DFT results

Task: estimate the rev-vdW-DF2 result for HI on C₂H₅-precovered Ru(0001) (5.9 C₂H₅/nm²) (in-plane cell area 1.02 nm²) (remark: this method missed its lab check on clean surfaces; an adsorbed state may be short-lived; it binds differently on the clean surface).
Answer: change in adsorbate binding energy from the clean surface (positive = weakened, negative = strengthened) 0.52 eV

Task: estimate the r2SCAN+rVV10//rev-vdW-DF2 result for CH2 adsorbed on Mo(110) precovered with 2.3 (Cp) per nm² (1.75 nm² cell) (remark: the same calculation in rev-vdW-DF2 missed its lab check on clean surfaces; the clean surface's cell may differ in width).
Answer: change in adsorbate binding energy from the clean surface (positive = weakened, negative = strengthened) 0.01 eV

Task: estimate the r2SCAN+rVV10//rev-vdW-DF2 result for RhH(PF₃)₄ on CO-precovered Rh(111) (5.7 CO/nm²) (in-plane cell area 1.57 nm²) (remark: the same calculation in rev-vdW-DF2 missed its lab check on clean surfaces; the slab's lower magnetic state isn't used; it binds differently on the clean surface).
Answer: change in adsorbate binding energy from the clean surface (positive = weakened, negative = strengthened) -0.04 eV